DFT results

PBEsol gives a neutral C monovacancy (V_C) in hexagonal CRe2 (space group P6_3/mmc) (24-atom cell) an electronic DOS in a window of about ±0.4 eV centered on the Fermi energy of 0.380 states/eV per atom.

PBEsol predicts that Sc substituting for Hf in B2 HfCo (space group Pm-3m) (1 in 16) (remark: not the ground state) has an electronic DOS in a window of about ±0.4 eV centered on the Fermi energy of 0.964 states/eV per atom and a spin polarisation in the vicinity of the Fermi level of -5.21 %.

LAK gives tetragonal BiLi (space group P4/mmm) an electronic DOS in a window of about ±0.4 eV centered on the Fermi energy of 0.305 states/eV per atom.

PBEsol gives a Lu atom occupying an Y lattice site (Lu_Y) in hexagonal B2Ru3Y (space group P6/mmm) (16.7% Lu) an electronic DOS in a window of about ±0.4 eV centered on the Fermi energy of 0.646 states/eV per atom.